We ran MS1 on sodium replacing calcium in Ca2SnO4 (Pbam, No. 55) (1 out of 8) (remark: doubtful: it includes the strain energy of another functional's geometry) and found that its substitution energy is 4.8 eV.

We ran r2SCAN+D3(BJ) on barium replacing rubidium in Rb2Ag2ZrSe2Te2 (C2, No. 5) (1 out of 8) (remark: doubtful: it includes the strain energy of another functional's geometry) and found that its substitution energy is -0.1 eV.